Calculated properties

[EAM (force field)] (100) Au3Cu2Pd3 surface [Immm, orthorhombic], film 5.9 angstroms in thickness: surface energy per unit area = 1.39 J/m^2